Calculated properties

compound, space group, method, ion-clamped dielectric constant, refractive index, linear birefringence, normal-incidence reflectance below the band gap, electronic polarizability volume [Å³ per formula unit]
CsTe2O6, R-3m, DFT-HSE06, 5.12, 2.26, 0.309, 0.150, 19.6